Computed values

GaLiS$_{2}$ in I$\bar{4}$2d, #122 / HSE / harmonic average of the effective mass of holes over crystal directions 0.603 m_0 / maximum zone-centre phonon frequency ω$_{max}$ of the modelled cell 376.6 1/cm
Br$_{3}$Cd$_{3}$Sb in Pm, #6 / GGA-PBEsol / harmonic average of the effective mass of holes over crystal directions 0.182 m_0 / arithmetic mean of the Voigt and Reuss shear moduli 5.33 GPa / VRH Young's modulus 13.97 GPa / Poisson's ratio (Voigt–Reuss–Hill average) 0.312 / longitudinal acoustic velocity (polycrystalline average) 2.081 km s⁻¹ / polycrystalline transverse sound velocity 1.088 km s⁻¹
Ca$_{2}$H$_{4}$Pd in I4/mmm, #139 / GGA-PBEsol / harmonic average of the effective mass of holes over crystal directions 0.886 m_0 / arithmetic mean of the Voigt and Reuss shear moduli 32.21 GPa / VRH Young's modulus 80.18 GPa / c$_{11}$ 105.8 GPa / c$_{12}$ 21.02 GPa
Ga$_{2}$InN$_{4}$Y in I$\bar{4}$, #82 / WC / harmonic average of the effective mass of holes over crystal directions 1.282 m_0
Hf2SnS3Se3 in R3 / vdW-DF3-opt2 (remark: doubtful: the gap is so narrow that the bands may be inverted) / harmonic average of the effective mass of holes over crystal directions 0.311 m_0
LaO$_{6}$Sc$_{3}$ in R$\bar{3}$, #148 / LDA (remark: doubtful) / harmonic average of the effective mass of holes over crystal directions 2.079 m_0
CaO$_{4}$Se in Pmn2$_{1}$, #31 / LDA / harmonic average of the effective mass of holes over crystal directions 2.570 m_0
CsRbHfCl4Br2 in I-4m2 / r²SCAN+rVV10 (remark: doubtful) / harmonic average of the effective mass of holes over crystal directions 1.322 m_0
AsCu$_{3}$K$_{2}$PRb in R3m, #160 / OFR2 / harmonic average of the effective mass of holes over crystal directions 0.766 m_0 / enthalpy of mixing ΔH$_{mix}$ from the R$\bar{3}$m end members RbK$_{2}$Cu$_{3}$As$_{2}$ and RbK$_{2}$Cu$_{3}$P$_{2}$ 0.505 meV atom⁻¹
B2NP in Pmc21 / LDA / harmonic average of the effective mass of holes over crystal directions 0.269 m_0
PbSe$_{2}$Te$_{2}$Zn$_{3}$ in Pm, #6 / AM05 (remark: doubtful) / harmonic average of the effective mass of holes over crystal directions 0.479 m_0
CdCu$_{2}$I$_{4}$ in P$\bar{4}$2m, #111 / GGA-PBEsol / harmonic average of the effective mass of holes over crystal directions 0.538 m_0 / arithmetic mean of the Voigt and Reuss shear moduli 10.50 GPa / VRH Young's modulus 27.51 GPa / c$_{11}$ 33.82 GPa / c$_{12}$ 21.74 GPa
AgBr$_{6}$NaPt in P312, #149 / TASK (remark: doubtful) / harmonic average of the effective mass of holes over crystal directions 2.154 m_0
KCu2VO4 in I-42m / SOGGA11 / harmonic average of the effective mass of holes over crystal directions 1.288 m_0
O$_{2}$SrZn in P3$_{1}$21, #152 / SCAN+rVV10 / harmonic average of the effective mass of holes over crystal directions 2.482 m_0
Cu$_{3}$ORbSe in P3m1, #156 / GGA-PBEsol / harmonic average of the effective mass of holes over crystal directions 0.711 m_0 / arithmetic mean of the Voigt and Reuss shear moduli 7.81 GPa / VRH Young's modulus 20.70 GPa / c$_{11}$ 38.06 GPa / c$_{12}$ 21.35 GPa